{"formula": "Hf2CN", "sg": "I41/amd", "case": "O substituting for N, 1 in 8", "xc": "MACE-MPA-0 (machine-learned potential)", "energy of substitution [eV]": -1.52}
{"formula": "stannous sulfide", "sg": "P4/m", "case": "selenium-on-sulfur substitution (site 1 of 2), 1 out of 16", "xc": "HSE06 hybrid DFT", "remark": "doubtful: it includes the strain energy of another functional's geometry", "energy of substitution [eV]": 0.02}